Calculated properties

Q: What does HSE06+D3(BJ) give for Zr₂TiTe₆ (C2/m) (remark: doubtful: it includes the strain energy of another functional's geometry)?
A: The heat of formation is -0.9 eV atom⁻¹.

Task: estimate the DFT (r2SCAN) result for YAuO (P4/nmm).
Answer: heat of formation -2.5 eV atom⁻¹

Task: estimate the MACE-MPA-0 (machine-learned potential) result for HfCrAl₄ (Pmma).
Answer: heat of formation -0.1 eV atom⁻¹

Q: What does hybrid DFT (HSE06) give for Bi₂SbAs₅Te₆ (Pm)?
A: The heat of formation is 0.0 eV atom⁻¹.

Q: What does TPSS give for YSc₂In₂N₅ (R3m) (remark: doubtful: it includes the strain energy of another functional's geometry)?
A: The heat of formation is -1.1 eV atom⁻¹.

Q: What does DFT (r2SCAN) give for barium stannate (Pnma)?
A: The heat of formation is -2.3 eV atom⁻¹.

Task: estimate the PET-OMat-S (machine-learned potential) result for TaPtSi (Pnma).
Answer: heat of formation -0.7 eV atom⁻¹

Task: estimate the DFT-LDA result for NbMoCr₃C₂ (Cm) (remark: doubtful: it includes the strain energy of another functional's geometry).
Answer: heat of formation -0.2 eV atom⁻¹

Task: estimate the hybrid DFT (HSE06) result for Rh₂ZnGe (P4/mmm) (remark: doubtful: it includes the strain energy of another functional's geometry).
Answer: heat of formation -0.7 eV atom⁻¹

Task: estimate the PET-OMAD-S (machine-learned potential) result for Pd₆CuAl₂ (Fmmm).
Answer: heat of formation -0.6 eV atom⁻¹

Q: What does DFT (PBEsol) give for RhAsP (P2₁/c)?
A: The heat of formation is -0.7 eV atom⁻¹.

Q: What does AM05 give for CsMgH3 (R-3m) (remark: doubtful: it includes the strain energy of another functional's geometry)?
A: The heat of formation is -0.2 eV atom⁻¹.